Simulation summary

RuCp2 adsorbed on Ir(111), with a quarter layer of O in fcc hollows (2×2), undissociated, 0.98 molecules/nm² | rev-vdW-DF2 (remark: partly dissociated, with a bond stretched by over 18%) | shortest C-Ir bond length between adsorbate and surface 2.12 Å